Simulation summary

r2SCAN+rVV10 with HSE06 band edges run on LiF(100)/NaLuS₂(0001), fit 2 finished: VBO (LiF relative to NaLuS₂) = -5.50 eV, CBO (LiF relative to NaLuS₂) = 3.11 eV
r2SCAN+rVV10 run on Cu(100) on SrHfO₃(010) (remark: this method failed a lab check: work of separation) finished: interface separation energy = 1.35 J m⁻²
r2SCAN+rVV10 run on ZnTe(110) on BaZrO₃(110) finished: interface separation energy = 1.06 J m⁻², shortest interatomic distance across the interface = 1.96 Å, interface dipole = 1.54 eV
r2SCAN with HSE06 band edges run on Gd/Si(111) (remark: 4f levels left out) finished: barrier height ΦBn = 0.300 eV, barrier height ΦBp = 0.819 eV; vs experiment: Gd on Si: Schottky barrier for electrons 0.37 eV (n-type Si, contact is silicide formed by reaction of the metal)
r2SCAN+rVV10 run on Fm-3m Co2FeSi(100) on C2/m Al2O3(100) (remark: this method failed a lab check: work of separation) finished: interface separation energy = 1.72 J m⁻²
r2SCAN+rVV10 with HSE06 band edges run on P21/m V2O5(001) on Pna21 ZnCl2(100) finished: VBO (V₂O₅ relative to ZnCl₂) = -1.24 eV, CBO (V₂O₅ relative to ZnCl₂) = -3.98 eV
r2SCAN+rVV10 run on Al(111) on monoclinic HfO₂(10-1), fit 2 (remark: this method failed a lab check: work of separation) finished: interface separation energy = 1.09 J m⁻²
HSE06 with spin–orbit coupling run on InGaSb (25% In)/AlGaSb (75% Al) heterojunction (substrate: GaSb(001)) finished: CBO (Al₀.₇₅Ga₀.₂₅Sb relative to In₀.₂₅Ga₀.₇₅Sb) = 0.548 eV, VBO (In₀.₂₅Ga₀.₇₅Sb relative to Al₀.₇₅Ga₀.₂₅Sb) = 0.403 eV, calculated energy gap of In₀.₂₅Ga₀.₇₅Sb = 0.400 eV, calculated energy gap of Al₀.₇₅Ga₀.₂₅Sb = 1.35 eV